Calculated properties

Crystal  Space group  System  Method  Remark  Lattice thermal conductivity κ_L at 300 K for a boundary mean free path of 20 nm [W/(m·K)]  Lattice thermal conductivity κ_L at 300 K for a boundary mean free path of 100 nm [W/(m·K)]  Lattice thermal conductivity κ_L at 300 K for a boundary mean free path of 1000 nm [W/(m·K)]
3C-SiC  F-43m  interstitial Al, charge +3, no free-carrier scattering, 1e20 defects/cm³  PBEsol (partly with r2SCAN force constants) + T-matrix and Boltzmann transport  the same calculation in r2SCAN missed its lab check on dopants that give free carriers; the defect's scattering is probably a little low; may not be converged in the phonon mesh  26.7  59.4  125